Simulation summary

Calculations on Li4Be2SnGe [P-4m2] with GGA-PBEsol yield an energy of mixing from Li2BeSn and Li2BeGe in the F-43m structure of 11.29 meV/atom.